DFT results

bixbyite indium sesquioxide (space group Ia-3), interstitial H atom complexed with a vacant In site (H_i–Va_In), charge -1, spin 1/2, on the In site with 6 O at a mean 2.19 Å, about C1 symmetry, nucleus: In with 6 O at 2.06 to 2.29 Å, 2.29 Å from the atom with the most spin
functional: r2SCAN on HSE06 geometries
remark: this charge is never the stable one; the sign means little, as η is near 1
¹¹⁵In nuclear quadrupole coupling constant: 181 MHz

monoclinic indium gallium zinc oxide (InGaZnO4) (space group P2/m), vacant Zn site complexed with a substitutional Mg impurity at the Zn site (VZn–MgZn), Ga and Zn ordered in rows, charge -1, spin 1/2, about C1 symmetry, nucleus: In with 6 O at 2.09 to 2.24 Å, 4.73 Å from the atom with the most spin
functional: PBEsol on HSE06 geometries
remark: this charge is never the stable one
¹¹⁵In nuclear quadrupole coupling constant: -186 MHz
site spin magnetisation (Voronoi-cell integration): 0.000 electrons